Computed values

- Sr2NbMo3P4 (strontium niobium molybdenum phosphide) (space group P42/mcm): PBE total magnetic moment per atom 0.00 μB/atom
- CeThN2BrCl (space group P4mm): r2SCAN total magnetic moment per atom 0.00 μB/atom
- Th (space group Im-3m): r2SCAN total magnetic moment per atom 0.00 μB/atom
- BaMgF4 (barium magnesium fluoride) (space group Cmc21): r2SCAN total magnetic moment per atom 0.00 μB/atom
- ZrTi2Ge (zirconium titanium germanide) (space group P4/mmm): r2SCAN (remark: the magnetic order is undecided) total magnetic moment per atom 0.00 μB/atom
- PbAuSe3 (lead gold selenide) (space group I4/mcm): r2SCAN+rVV10 total magnetic moment per atom 0.00 μB/atom
- intermetallic Sc3Ni5 (space group Cmmm): r2SCAN total magnetic moment per atom 0.00 μB/atom
- intermetallic Ni2RuZnGa2 (space group Pmma): r2SCAN total magnetic moment per atom 0.00 μB/atom
- TlGaF6 (thallium gallium fluoride) (space group R-3): optB86b-vdW total magnetic moment per atom 0.00 μB/atom
- CdP2 (space group Pna21): r2SCAN+rVV10 total magnetic moment per atom 0.00 μB/atom
- intermetallic BaSr2Pt3 (space group Cmcm): r2SCAN+rVV10 total magnetic moment per atom 0.00 μB/atom
- Na4BaO3 (sodium barium oxide) (space group P-6m2): PBEsol total magnetic moment per atom 0.00 μB/atom